Computed values

When C13H8BrN3O (space group P-1) is calculated with r2SCAN+rVV10, the electron occupation of the 2p subshell per carbon atom is 2.6, the VBM-referenced center of mass of the occupied C 2p partial DOS is -5.04 eV, the electron occupation of the 1s subshell per hydrogen atom is 0.7, the VBM-referenced center of mass of the occupied H 1s partial DOS is -6.42 eV, the electron occupation of the 2p subshell per oxygen atom is 4.6 and the VBM-referenced center of mass of the occupied O 2p partial DOS is -3.40 eV.
When CsTl2CeBr6 (space group P21/c) is calculated with r2SCAN+U, the electron occupation of the 5p subshell per cesium atom is 6.0, the VBM-referenced center of mass of the occupied Cs 5p partial DOS is -7.94 eV, the electron occupation of the 6s subshell per thallium atom is 2.0, the VBM-referenced center of mass of the occupied Tl 6s partial DOS is -4.30 eV, the electron occupation of the 6p subshell per thallium atom is 0.7 and the electron occupation of the 5d subshell per cerium atom is 1.6.
When La12Co6Sn (space group Im-3) is calculated with r2SCAN, the electron occupation of the 5s subshell per tin atom is 1.5, the DOS-weighted average of E − EF over occupied Sn 5s states is -7.03 eV, the electron occupation of the 5p subshell per tin atom is 3.0 and the DOS-weighted average of E − EF over occupied Sn 5p states is -1.66 eV.
We ran r2SCAN+rVV10 on FrNiPS4 (space group I4/mcm) and found that its electron occupation of the 3d subshell per nickel atom is 8.8, its VBM-referenced center of mass of the occupied Ni 3d partial DOS is -1.12 eV, its electron occupation of the 3p subshell per phosphorus atom is 2.8, its electron occupation of the 3p subshell per sulfur atom is 4.6 and its VBM-referenced center of mass of the occupied S 3p partial DOS is -3.37 eV.
We ran r2SCAN on ScCo6Ge6 (space group Imm2) and found that its electron occupation of the 3d subshell per scandium atom is 2.0, its DOS-weighted average of E − EF over occupied Sc 3d states is -3.01 eV, its electron occupation of the 3d subshell per cobalt atom is 8.0, its DOS-weighted average of E − EF over occupied Co 3d states is -1.95 eV, its electron occupation of the 4s subshell per germanium atom is 1.4 and its DOS-weighted average of E − EF over occupied Ge 4s states is -9.40 eV.
When KCuCl2F (space group I4/mcm) is calculated with r2SCAN+U, the electron occupation of the 2p subshell per fluorine atom is 5.7 and the VBM-referenced center of mass of the occupied F 2p partial DOS is -3.24 eV.
We ran r2SCAN on Sr5MgIn4 (space group P4/mmm) and found that its electron occupation of the 5s subshell per indium atom is 1.6, its DOS-weighted average of E − EF over occupied In 5s states is -5.16 eV, its electron occupation of the 5p subshell per indium atom is 2.7 and its DOS-weighted average of E − EF over occupied In 5p states is -1.19 eV.
We ran r2SCAN on Ag2Nb2(P2O7)3 (space group P63/m) and found that its electron occupation of the 4d subshell per silver atom is 9.9, its VBM-referenced center of mass of the occupied Ag 4d partial DOS is -0.63 eV, its electron occupation of the 4d subshell per niobium atom is 2.4, its VBM-referenced center of mass of the occupied Nb 4d partial DOS is -6.54 eV, its electron occupation of the 3p subshell per phosphorus atom is 1.0 and its VBM-referenced center of mass of the occupied P 3p partial DOS is -6.89 eV.
When TiTaMn4 (space group F-43m) is calculated with r2SCAN, the electron occupation of the 3d subshell per titanium atom is 2.9, the DOS-weighted average of E − EF over occupied Ti 3d states is -1.82 eV, the electron occupation of the 5d subshell per tantalum atom is 4.1, the DOS-weighted average of E − EF over occupied Ta 5d states is -2.23 eV, the electron occupation of the 3d subshell per manganese atom is 5.8 and the DOS-weighted average of E − EF over occupied Mn 3d states is -2.31 eV.
We ran r2SCAN on La4AgIn (space group P4/mmm) and found that its electron occupation of the 5d subshell per lanthanum atom is 2.2, its DOS-weighted average of E − EF over occupied La 5d states is -1.15 eV, its electron occupation of the 4f subshell per lanthanum atom is 0.1, its DOS-weighted average of E − EF over occupied La 4f states is -0.79 eV, its electron occupation of the 4d subshell per silver atom is 9.7 and its DOS-weighted average of E − EF over occupied Ag 4d states is -4.92 eV.
We ran r2SCAN on Hf5Ru4Cu (space group P4/mmm) and found that its electron occupation of the 5d subshell per hafnium atom is 2.9, its DOS-weighted average of E − EF over occupied Hf 5d states is -2.87 eV, its electron occupation of the 4d subshell per ruthenium atom is 7.4, its DOS-weighted average of E − EF over occupied Ru 4d states is -2.82 eV, its electron occupation of the 3d subshell per copper atom is 9.6 and its DOS-weighted average of E − EF over occupied Cu 3d states is -3.46 eV.
We ran r2SCAN on V3GaN (space group Pm-3m) and found that its electron occupation of the 3d subshell per vanadium atom is 3.8, its DOS-weighted average of E − EF over occupied V 3d states is -2.04 eV, its electron occupation of the 4s subshell per gallium atom is 1.2, its DOS-weighted average of E − EF over occupied Ga 4s states is -7.47 eV, its electron occupation of the 4p subshell per gallium atom is 2.7 and its DOS-weighted average of E − EF over occupied Ga 4p states is -3.01 eV.
When Hf3Ni2Ir (space group Cmmm) is calculated with r2SCAN, the electron occupation of the 5d subshell per hafnium atom is 3.1, the DOS-weighted average of E − EF over occupied Hf 5d states is -3.00 eV, the electron occupation of the 3d subshell per nickel atom is 8.8, the DOS-weighted average of E − EF over occupied Ni 3d states is -2.31 eV, the electron occupation of the 5d subshell per iridium atom is 7.9 and the DOS-weighted average of E − EF over occupied Ir 5d states is -3.83 eV.
When Ca4NiCo3Si8O24 (space group P1) is calculated with r2SCAN+U, the electron occupation of the 3d subshell per nickel atom is 8.2, the VBM-referenced center of mass of the occupied Ni 3d partial DOS is -2.73 eV, the electron occupation of the 3d subshell per cobalt atom is 7.2, the VBM-referenced center of mass of the occupied Co 3d partial DOS is -2.30 eV, the electron occupation of the 3p subshell per silicon atom is 0.9 and the VBM-referenced center of mass of the occupied Si 3p partial DOS is -5.64 eV.
When Cs4CuAgP2 (space group C2/m) is calculated with r2SCAN+rVV10, the electron occupation of the 3p subshell per phosphorus atom is 4.6 and the VBM-referenced center of mass of the occupied P 3p partial DOS is -1.49 eV.
We ran r2SCAN+rVV10 on C16H17NO5S (space group P-1) and found that its electron occupation of the 2p subshell per carbon atom is 2.7, its VBM-referenced center of mass of the occupied C 2p partial DOS is -4.64 eV, its electron occupation of the 1s subshell per hydrogen atom is 0.7, its VBM-referenced center of mass of the occupied H 1s partial DOS is -4.86 eV, its electron occupation of the 2p subshell per oxygen atom is 4.5 and its VBM-referenced center of mass of the occupied O 2p partial DOS is -3.78 eV.
When Zr6Pt2P (space group P-62m) is calculated with r2SCAN, the electron occupation of the 4d subshell per zirconium atom is 3.1, the DOS-weighted average of E − EF over occupied Zr 4d states is -1.87 eV, the electron occupation of the 5d subshell per platinum atom is 8.8, the DOS-weighted average of E − EF over occupied Pt 5d states is -3.93 eV, the electron occupation of the 3p subshell per phosphorus atom is 3.7 and the DOS-weighted average of E − EF over occupied P 3p states is -4.12 eV.
When Ca2Pd3P (space group R-3m) is calculated with r2SCAN, the electron occupation of the 4d subshell per palladium atom is 9.4, the DOS-weighted average of E − EF over occupied Pd 4d states is -3.52 eV, the electron occupation of the 3p subshell per phosphorus atom is 4.0 and the DOS-weighted average of E − EF over occupied P 3p states is -4.33 eV.
When LiTi2CoIr2Al2 (space group P-4m2) is calculated with r2SCAN, the electron occupation of the 3p subshell per aluminum atom is 2.6 and the DOS-weighted average of E − EF over occupied Al 3p states is -3.32 eV.
When BaAu5In2 (space group Pnma) is calculated with r2SCAN, the electron occupation of the 5p subshell per barium atom is 6.0, the DOS-weighted average of E − EF over occupied Ba 5p states is -13.94 eV, the electron occupation of the 5d subshell per gold atom is 9.7, the DOS-weighted average of E − EF over occupied Au 5d states is -4.56 eV, the electron occupation of the 5s subshell per indium atom is 1.4 and the DOS-weighted average of E − EF over occupied In 5s states is -5.97 eV.
When Fr3GaO3 (space group C2/m) is calculated with r2SCAN+rVV10, the electron occupation of the 4s subshell per gallium atom is 0.6, the VBM-referenced center of mass of the occupied Ga 4s partial DOS is -5.24 eV, the electron occupation of the 4p subshell per gallium atom is 0.8, the VBM-referenced center of mass of the occupied Ga 4p partial DOS is -2.30 eV, the electron occupation of the 2p subshell per oxygen atom is 5.2 and the VBM-referenced center of mass of the occupied O 2p partial DOS is -0.97 eV.
We ran r2SCAN on Sr4AgAuN2 (space group Amm2) and found that its electron occupation of the 4d subshell per silver atom is 9.9, its DOS-weighted average of E − EF over occupied Ag 4d states is -4.69 eV, its electron occupation of the 5d subshell per gold atom is 9.9, its DOS-weighted average of E − EF over occupied Au 5d states is -4.15 eV, its electron occupation of the 2p subshell per nitrogen atom is 4.8 and its DOS-weighted average of E − EF over occupied N 2p states is -1.07 eV.
When Hf3ZrRh2 (space group P4/mmm) is calculated with r2SCAN, the electron occupation of the 5d subshell per hafnium atom is 2.9, the DOS-weighted average of E − EF over occupied Hf 5d states is -2.46 eV, the electron occupation of the 4d subshell per zirconium atom is 3.2, the DOS-weighted average of E − EF over occupied Zr 4d states is -1.36 eV, the electron occupation of the 4d subshell per rhodium atom is 8.3 and the DOS-weighted average of E − EF over occupied Rh 4d states is -3.33 eV.
We ran r2SCAN on Pd2AgSb (space group Fm-3m) and found that its electron occupation of the 4d subshell per palladium atom is 9.4, its DOS-weighted average of E − EF over occupied Pd 4d states is -2.94 eV, its electron occupation of the 4d subshell per silver atom is 9.8, its DOS-weighted average of E − EF over occupied Ag 4d states is -4.74 eV, its electron occupation of the 5s subshell per antimony atom is 1.7 and its DOS-weighted average of E − EF over occupied Sb 5s states is -9.81 eV.